DFT-r2SCAN gives AlLa12Ge8Si3 (Amm2, orthorhombic) a lead of parallel spins over the best other order of -12 meV per magnetic atom.